First-principles data

Crystal, Space group, System, Theory, Remark, Result
MgScAg2, Fm-3m, on the lattice of MgScCu2, DFT-HSE06, -, density of states within about 0.2 eV of the Fermi level 0.454 states/eV per atom; mean Fermi velocity 7.133 10⁵ m/s
AgN2Pd, R-3m, -, DFT-HSE06, -, density of states within about 0.2 eV of the Fermi level 0.705 states/eV per atom; mean Fermi velocity 2.936 10⁵ m/s; elastic constant C11 136.3 GPa; elastic constant C12 212.7 GPa; elastic constant C13 124.2 GPa; elastic constant C33 350.2 GPa
Sn3Si2, I41/amd, -, DFT-PBEsol, -, density of states within about 0.2 eV of the Fermi level 0.106 states/eV per atom; shear modulus (Hill average) 28.04 GPa; Young's modulus (Hill average) 71.98 GPa; elastic constant C11 89.58 GPa; elastic constant C12 37.03 GPa; elastic constant C13 40.10 GPa
IrNiPt2Ta2Zn2, C222, -, DFT-PBEsol, -, density of states within about 0.2 eV of the Fermi level 0.609 states/eV per atom
D019 Al3Ti, -, -, DFT-HSE06, -, density of states within about 0.2 eV of the Fermi level 0.418 states/eV per atom
NiCu2Sn2, P-6m2, -, MS-PBEl, -, density of states within about 0.2 eV of the Fermi level 0.250 states/eV per atom
GeNSc2Ti, P4/mmm, same cell size and shape as Sc2TiSnN, BEEF-vdW, -, density of states within about 0.2 eV of the Fermi level 0.780 states/eV per atom; spin polarisation near the Fermi level 0.94 %; largest spin moment on one atom 0.651 μB
Zr4RhGe, I422, -, OFR2, -, density of states within about 0.2 eV of the Fermi level 0.989 states/eV per atom
MoP, Cmcm, -, r2SCAN+SOC, -, density of states within about 0.2 eV of the Fermi level 0.565 states/eV per atom; mean Fermi velocity 5.224 10⁵ m/s
Ag2ZnGeSeTe3, Cm, -, optB88-vdW, -, density of states within about 0.2 eV of the Fermi level 0.208 states/eV per atom
MgNi2In, P63/mmc, -, WC, doubtful, density of states within about 0.2 eV of the Fermi level 0.611 states/eV per atom
ordered In0.75Ga0.25P0.25Sb0.75, R3m, P = 2 GPa, AM05, -, density of states within about 0.2 eV of the Fermi level 0.041 states/eV per atom